DFT results

[r²SCAN] Al2Ga3N6Sc [No. 21]: shear modulus (Hill average) = 91.67 GPa, Young's modulus (Hill average) = 236.9 GPa, Poisson's ratio (Hill average) = 0.292, longitudinal speed of sound in a polycrystal = 8.157 km/s, transverse speed of sound in a polycrystal = 4.421 km/s